Calculations on an O atom (bonded to 4 Ga; to 3 Ga without the defect; 3.80 Å from the defect) at an O vacancy holding two H (charge 0; as two H on metals; the missing O was bonded to 3 Ga; nearest metals Ga at 1.7 Å, Ga at 1.9 Å, Ga at 2.1 Å, Ga at 2.9 Å and Ga at 3.2 Å) in amorphous Ga2O3 with r2SCAN meta-GGA (remark: such values missed their lab check; a learned potential made the glass) yield a C_Q(¹⁷O) of -3.32 MHz and a quadrupolar asymmetry parameter η_Q of 0.71. Calculations on an O atom (bonded to 2 Ga and 2 Zn; 3.05 Å from the defect) at an O vacancy holding one H (charge -1; as H on metal; the missing O was bonded to 2 In and 1 Ga; nearest metals In at 2.0 Å, In at 2.3 Å, Ga at 2.4 Å, Ga at 3.0 Å and Zn at 3.5 Å) in amorphous In-Ga-Zn-O (In:Ga:Zn = 3:1:2) with LAK on r²SCAN geometries (remark: such values missed their lab check; a learned potential made the glass; metals trap two of the electrons, and in HSE06 such forms are almost never as stable as charge +1) yield a C_Q(¹⁷O) of -2.30 MHz. With HSE06 on r²SCAN geometries, we obtain for an O atom (bonded to 2 In, 1 Ga and 1 Zn at 1.90 to 2.23 Å) in amorphous InGaZnO4 (cooled at 3 K/ps) (defect-free, quenched sample 3) (remark: such values missed their lab check; a learned potential made the glass) a C_Q(¹⁷O) of -3.00 MHz. With HSE06 on r²SCAN geometries, we obtain for an O atom (bonded to 3 Ga; 3.16 Å from the defect) at an O vacancy holding two H (charge +2; as one H on metal and a hydroxyl; the missing O was bonded to 3 Ga; nearest metals Ga at 1.6 Å, Ga at 2.0 Å, Ga at 2.7 Å, Ga at 3.4 Å and Ga at 3.4 Å) in amorphous oxide of Ga and Zn in the atomic ratio 2:1 (remark: such values missed their lab check; a learned potential made the glass; includes a lasting rearrangement of the glass) a C_Q(¹⁷O) of 5.63 MHz. With r2SCAN meta-GGA, we obtain for an O atom (bonded to 1 In and 2 Ga; 2.63 Å from the defect) at an O vacancy holding one H (charge +1; as H on metal; the missing O was bonded to 1 In and 3 Ga; nearest metals Ga at 1.8 Å, In at 2.0 Å, Ga at 2.5 Å, Ga at 2.7 Å and Ga at 3.0 Å) in amorphous oxide of In and Ga in the atomic ratio 1:1 (remark: such values missed their lab check; a learned potential made the glass) a C_Q(¹⁷O) of 5.14 MHz and a quadrupolar asymmetry parameter η_Q of 0.32. Calculations on an O atom (bonded to 3 In and 1 Zn; 2.79 Å from the defect) at interstitial H (charge -1; as H on metal; nearest metals In at 1.8 Å, Zn at 1.9 Å, Zn at 1.9 Å, Zn at 2.3 Å and Ga at 3.2 Å) in amorphous In-Ga-Zn oxide (In:Ga:Zn = 2:1:1) with r2SCAN meta-GGA (remark: such values missed their lab check; a learned potential made the glass; usually not the lowest form at this charge) yield a C_Q(¹⁷O) of 3.80 MHz and a quadrupolar asymmetry parameter η_Q of 0.27. With HSE06 on r²SCAN geometries, we obtain for an O atom (bonded to 2 In, 1 Ga and 1 Zn; 2.37 Å from the defect) at interstitial H (charge +1; as a hydroxyl; nearest metals In at 2.5 Å, In at 2.8 Å, In at 2.9 Å, In at 3.1 Å and In at 3.1 Å) in amorphous In-Ga-Zn-O (In:Ga:Zn = 3:1:1) (remark: such values missed their lab check; a learned potential made the glass; the sign means little, as η is near 1) a C_Q(¹⁷O) of 2.82 MHz. Calculations on an O atom (bonded to 2 In and 2 Zn; 3.48 Å from the defect) at an O vacancy holding one H (charge -1; as H on metal; the missing O was bonded to 2 In and 2 Zn; nearest metals Zn at 1.8 Å, In at 2.0 Å, In at 2.3 Å, Zn at 2.4 Å and Zn at 3.3 Å) in amorphous In-Zn oxide (In:Zn = 1:3) with r2SCAN meta-GGA (remark: such values missed their lab check; a learned potential made the glass; it may ionize in a larger cell; metals trap two of the electrons, and in HSE06 such forms are almost never as stable as charge +1) yield a C_Q(¹⁷O) of -3.48 MHz and a quadrupolar asymmetry parameter η_Q of 0.81.